Computed values

| compound | space group | case | functional | result |
|---|---|---|---|---|
| SrSi8 | R-3m | - | r2SCAN meta-GGA | theoretical density 2.66 g/cm3; cohesive energy E_c 4.45 eV/atom; total DOS at the Fermi energy 0.053 per eV per atom |
| CuCoSe2 | Cm, No. 8 | double counting: fixed, bands: pbesol, kelvin: 600 | PBEsol+DMFT at 600 K with a fixed double counting | magnetic-ion contribution to the states at the poorer edge of the DMFT gap (0 if there is no gap or a wide band sets it) 0.00 % |